hexagonal CScSnZr (P-6m2, No. 187) | PET-OMAD-S (machine-learned potential) | mean atomic volume: 18 Å3/atom
rhombohedral Cl4O3SU2 (R3m, No. 160) | MACE-MPA-0+D3(BJ) (machine-learned potential) | mean atomic volume: 24 Å3/atom